Computed values

| formula | space group | case | method | remark | result |
|---|---|---|---|---|---|
| monoclinic HfO2 | P2_1/c | Pd substituting for Hf (Pd_Hf), charge +1, spin 1/2, about C1 symmetry, nucleus: Pd with 6 O at 1.94 to 2.11 Å, part of the defect, 2.01 Å from the atom with the most spin | HSE06 | - | net spin within the atom's Voronoi cell 0.050 electrons; s-projected spin magnetization within the atom's PAW sphere -0.001 electrons; PAW-sphere p spin population of the atom -0.003 electrons; Nd↑ − Nd↓ in the atom's PAW sphere 0.054 electrons |
| Si(111) covered by 1 ML Cl (one per top Si atom) | - | etch step (*Si)SiCl3 → *SiCl + SiCl2(g) (SiCl2 leaving; once the site has reacted with 2 HCl), 1.15 nm² cell | rev-vdW-DF2//r2SCAN+rVV10 | r2SCAN+rVV10 missed its lab check on barriers; includes the strain of a crowded layer; its electronic state is in doubt | reverse activation energy from the adsorbed products 0.44 eV |